Simulation summary

## molybdenum chromium boride (Mo3CrB4) [Imm2]
r²SCAN results
plasma frequency: 2.73 eV
rms Fermi velocity: 2.97 ×10⁵ m/s
resistivity times mean free path: 21.1 ×10⁻¹⁶ Ω m²
lowest plasma frequency: 2.52 eV
highest plasma frequency: 2.90 eV
resistivity times mean free path along best axis: 18.9 ×10⁻¹⁶ Ω m²

## Sc-Rh-Pd compound Sc6RhPd5 [Cmmm]
r²SCAN results
plasma frequency: 5.90 eV
rms Fermi velocity: 6.44 ×10⁵ m/s
resistivity times mean free path: 9.36 ×10⁻¹⁶ Ω m²
lowest plasma frequency: 5.76 eV
highest plasma frequency: 6.01 eV
resistivity times mean free path along best axis: 8.98 ×10⁻¹⁶ Ω m²

## Sc-In-Ga compound Sc3InGa2 [P4/mmm]
r²SCAN results
plasma frequency: 3.55 eV
rms Fermi velocity: 4.10 ×10⁵ m/s
resistivity times mean free path: 18.0 ×10⁻¹⁶ Ω m²
lowest plasma frequency: 2.73 eV
highest plasma frequency: 3.89 eV
resistivity times mean free path along best axis: 15.1 ×10⁻¹⁶ Ω m²

## barium rhodium antimonide (BaRh2Sb) [R-3m]
r2SCAN+rVV10 results
plasma frequency: 3.54 eV
rms Fermi velocity: 5.33 ×10⁵ m/s
resistivity times mean free path: 22.2 ×10⁻¹⁶ Ω m²
lowest plasma frequency: 1.61 eV
highest plasma frequency: 4.19 eV
resistivity times mean free path along best axis: 16.4 ×10⁻¹⁶ Ω m²

## Y-Ni-Cu compound YNi4Cu [P-6m2]
r²SCAN results
plasma frequency: 3.73 eV
rms Fermi velocity: 2.95 ×10⁵ m/s
resistivity times mean free path: 12.5 ×10⁻¹⁶ Ω m²
lowest plasma frequency: 3.57 eV
highest plasma frequency: 4.02 eV
resistivity times mean free path along best axis: 10.3 ×10⁻¹⁶ Ω m²

## copper titanium tin sulfide (CuTiSn2S5) [Cmc21]
r2SCAN+rVV10 results
plasma frequency: 1.49 eV
rms Fermi velocity: 3.51 ×10⁵ m/s
resistivity times mean free path: 79.4 ×10⁻¹⁶ Ω m²
lowest plasma frequency: 0.72 eV
highest plasma frequency: 2.18 eV
resistivity times mean free path along best axis: 38.1 ×10⁻¹⁶ Ω m²

## Ni-Ir-Ga compound NiIr5Ga6 [P2/m]
r²SCAN results
plasma frequency: 5.05 eV
rms Fermi velocity: 6.63 ×10⁵ m/s
resistivity times mean free path: 14.4 ×10⁻¹⁶ Ω m²
lowest plasma frequency: 3.95 eV
highest plasma frequency: 6.32 eV
resistivity times mean free path along best axis: 8.99 ×10⁻¹⁶ Ω m²

## Heusler InCu2Y
r²SCAN results
plasma frequency: 5.08 eV
rms Fermi velocity: 7.25 ×10⁵ m/s
resistivity times mean free path: 14.6 ×10⁻¹⁶ Ω m²

## lithium niobium oxide (LiNb8O10) [I41/amd]
r²SCAN results
plasma frequency: 1.69 eV
rms Fermi velocity: 1.81 ×10⁵ m/s
resistivity times mean free path: 34.0 ×10⁻¹⁶ Ω m²
lowest plasma frequency: 1.20 eV
highest plasma frequency: 1.89 eV
resistivity times mean free path along best axis: 27.8 ×10⁻¹⁶ Ω m²

## CuLaAsP [I4/mmm]
r²SCAN results
plasma frequency: 4.98 eV
rms Fermi velocity: 10.2 ×10⁵ m/s
resistivity times mean free path: 22.9 ×10⁻¹⁶ Ω m²
lowest plasma frequency: 0.89 eV
highest plasma frequency: 6.07 eV
resistivity times mean free path along best axis: 15.6 ×10⁻¹⁶ Ω m²

## strontium aluminum germanide (Sr5Al5Ge) [P-6m2]
r²SCAN results
plasma frequency: 2.50 eV
rms Fermi velocity: 4.34 ×10⁵ m/s
resistivity times mean free path: 36.1 ×10⁻¹⁶ Ω m²
lowest plasma frequency: 2.41 eV
highest plasma frequency: 2.54 eV
resistivity times mean free path along best axis: 34.1 ×10⁻¹⁶ Ω m²

## Pt2TiAl [I4/mmm]
r²SCAN results
plasma frequency: 5.02 eV
rms Fermi velocity: 4.48 ×10⁵ m/s
resistivity times mean free path: 9.90 ×10⁻¹⁶ Ω m²
lowest plasma frequency: 2.64 eV
highest plasma frequency: 5.86 eV
resistivity times mean free path along best axis: 7.45 ×10⁻¹⁶ Ω m²

## Y-Sc-Ni-Al compound YScNi2Al4 [Amm2]
r²SCAN results
plasma frequency: 3.88 eV
rms Fermi velocity: 4.82 ×10⁵ m/s
resistivity times mean free path: 17.2 ×10⁻¹⁶ Ω m²
lowest plasma frequency: 2.86 eV
highest plasma frequency: 4.75 eV
resistivity times mean free path along best axis: 11.8 ×10⁻¹⁶ Ω m²

## Co-Ni compound Co7Ni3 [Amm2]
r²SCAN results
plasma frequency: 6.58 eV
rms Fermi velocity: 4.95 ×10⁵ m/s
resistivity times mean free path: 7.69 ×10⁻¹⁶ Ω m²
lowest plasma frequency: 6.47 eV
highest plasma frequency: 6.69 eV
resistivity times mean free path along best axis: 7.10 ×10⁻¹⁶ Ω m²

## La-Mg-Pd compound LaMg11Pd [C2/m]
r²SCAN results
plasma frequency: 3.85 eV
rms Fermi velocity: 5.28 ×10⁵ m/s
resistivity times mean free path: 19.1 ×10⁻¹⁶ Ω m²
lowest plasma frequency: 3.36 eV
highest plasma frequency: 4.37 eV
resistivity times mean free path along best axis: 16.4 ×10⁻¹⁶ Ω m²

## TbOs2 [P63/mmc]
r²SCAN results
plasma frequency: 4.04 eV
rms Fermi velocity: 3.33 ×10⁵ m/s
resistivity times mean free path: 10.7 ×10⁻¹⁶ Ω m²
lowest plasma frequency: 3.83 eV
highest plasma frequency: 4.43 eV
resistivity times mean free path along best axis: 8.62 ×10⁻¹⁶ Ω m²

## Zr2TiNi4As4 [Pm]
r²SCAN results
plasma frequency: 0.96 eV
rms Fermi velocity: 1.88 ×10⁵ m/s
resistivity times mean free path: 109 ×10⁻¹⁶ Ω m²
lowest plasma frequency: 0.71 eV
highest plasma frequency: 1.15 eV
resistivity times mean free path along best axis: 77.6 ×10⁻¹⁶ Ω m²

## Mg-Ag-Zn-Ga compound Mg3Ag2Zn2Ga4 [P-3m1]
r²SCAN results
plasma frequency: 6.00 eV
rms Fermi velocity: 9.17 ×10⁵ m/s
resistivity times mean free path: 13.2 ×10⁻¹⁶ Ω m²
lowest plasma frequency: 5.10 eV
highest plasma frequency: 6.41 eV
resistivity times mean free path along best axis: 11.8 ×10⁻¹⁶ Ω m²

## Sn-Bi compound SnBi [P4/nmm]
r2SCAN+rVV10 results
plasma frequency: 5.87 eV
rms Fermi velocity: 10.6 ×10⁵ m/s
resistivity times mean free path: 16.2 ×10⁻¹⁶ Ω m²
lowest plasma frequency: 3.88 eV
highest plasma frequency: 6.64 eV
resistivity times mean free path along best axis: 13.0 ×10⁻¹⁶ Ω m²

## sodium manganese neptunium telluride (Na2MnNpTe4) [P2/m]
r2SCAN+rVV10 results
plasma frequency: 1.65 eV
rms Fermi velocity: 2.97 ×10⁵ m/s
resistivity times mean free path: 58.6 ×10⁻¹⁶ Ω m²
lowest plasma frequency: 0.84 eV
highest plasma frequency: 2.22 eV
resistivity times mean free path along best axis: 38.3 ×10⁻¹⁶ Ω m²

## barium palladium indium silicide (BaPdIn2Si) [I4mm]
r²SCAN results
plasma frequency: 4.94 eV
rms Fermi velocity: 7.29 ×10⁵ m/s
resistivity times mean free path: 15.0 ×10⁻¹⁶ Ω m²
lowest plasma frequency: 4.62 eV
highest plasma frequency: 5.10 eV
resistivity times mean free path along best axis: 13.9 ×10⁻¹⁶ Ω m²

## nickel indium antimonide (Ni5InSb) [P4/mmm]
r²SCAN results
plasma frequency: 3.05 eV
rms Fermi velocity: 4.39 ×10⁵ m/s
resistivity times mean free path: 25.9 ×10⁻¹⁶ Ω m²
lowest plasma frequency: 2.69 eV
highest plasma frequency: 3.66 eV
resistivity times mean free path along best axis: 19.4 ×10⁻¹⁶ Ω m²

## LaNb2Ir2 [I4/mmm]
r²SCAN results
plasma frequency: 4.61 eV
rms Fermi velocity: 5.40 ×10⁵ m/s
resistivity times mean free path: 12.7 ×10⁻¹⁶ Ω m²
lowest plasma frequency: 3.59 eV
highest plasma frequency: 5.04 eV
resistivity times mean free path along best axis: 10.7 ×10⁻¹⁶ Ω m²

## Zn-Al compound Zn3Al4 [P6/mmm]
r²SCAN results
plasma frequency: 9.42 eV
rms Fermi velocity: 12.9 ×10⁵ m/s
resistivity times mean free path: 7.55 ×10⁻¹⁶ Ω m²
lowest plasma frequency: 8.95 eV
highest plasma frequency: 10.30 eV
resistivity times mean free path along best axis: 6.67 ×10⁻¹⁶ Ω m²

## La-Sc-Ir compound LaScIr [P4/nmm]
r²SCAN results
plasma frequency: 4.23 eV
rms Fermi velocity: 3.85 ×10⁵ m/s
resistivity times mean free path: 11.2 ×10⁻¹⁶ Ω m²
lowest plasma frequency: 3.78 eV
highest plasma frequency: 5.01 eV
resistivity times mean free path along best axis: 8.50 ×10⁻¹⁶ Ω m²

## AuCu2AsSe4 [I-42m]
r²SCAN results
plasma frequency: 1.31 eV
rms Fermi velocity: 3.19 ×10⁵ m/s
resistivity times mean free path: 95.9 ×10⁻¹⁶ Ω m²
lowest plasma frequency: 1.28 eV
highest plasma frequency: 1.32 eV
resistivity times mean free path along best axis: 93.9 ×10⁻¹⁶ Ω m²

## Y8SnBi5 [I-4]
r2SCAN+rVV10 results
plasma frequency: 1.61 eV
rms Fermi velocity: 2.58 ×10⁵ m/s
resistivity times mean free path: 52.3 ×10⁻¹⁶ Ω m²
lowest plasma frequency: 1.56 eV
highest plasma frequency: 1.64 eV
resistivity times mean free path along best axis: 50.6 ×10⁻¹⁶ Ω m²

## calcium magnesium phosphide (CaMgP) [I4/mmm]
r²SCAN results
plasma frequency: 0.77 eV
rms Fermi velocity: 2.30 ×10⁵ m/s
resistivity times mean free path: 200 ×10⁻¹⁶ Ω m²

## Ca-Y compound CaY5 [Amm2]
r²SCAN results
plasma frequency: 1.72 eV
rms Fermi velocity: 2.20 ×10⁵ m/s
resistivity times mean free path: 39.0 ×10⁻¹⁶ Ω m²
lowest plasma frequency: 0.96 eV
highest plasma frequency: 2.13 eV
resistivity times mean free path along best axis: 26.5 ×10⁻¹⁶ Ω m²

## Ca2MgCu4 [I4/mcm]
r²SCAN results
plasma frequency: 4.48 eV
rms Fermi velocity: 6.19 ×10⁵ m/s
resistivity times mean free path: 16.1 ×10⁻¹⁶ Ω m²
lowest plasma frequency: 3.43 eV
highest plasma frequency: 4.93 eV
resistivity times mean free path along best axis: 13.7 ×10⁻¹⁶ Ω m²

## Mg-Ir-Al compound MgIr6Al5 [Immm]
r²SCAN results
plasma frequency: 5.30 eV
rms Fermi velocity: 11.8 ×10⁵ m/s
resistivity times mean free path: 21.6 ×10⁻¹⁶ Ω m²
lowest plasma frequency: 5.18 eV
highest plasma frequency: 5.38 eV
resistivity times mean free path along best axis: 20.6 ×10⁻¹⁶ Ω m²

## Mg-Ir compound Mg2Ir [I4/mmm]
r²SCAN results
plasma frequency: 5.20 eV
rms Fermi velocity: 7.73 ×10⁵ m/s
resistivity times mean free path: 14.3 ×10⁻¹⁶ Ω m²
lowest plasma frequency: 4.71 eV
highest plasma frequency: 6.07 eV
resistivity times mean free path along best axis: 11.6 ×10⁻¹⁶ Ω m²